LAK gives tetragonal In3P2As in I-4m2, #119 a hole mass (harmonic mean over directions) of 0.168 m_e.
r²SCAN+D3(BJ) gives rhombohedral scandium chloride in R-3, #148 a hole mass (harmonic mean over directions) of 1.497 m_e.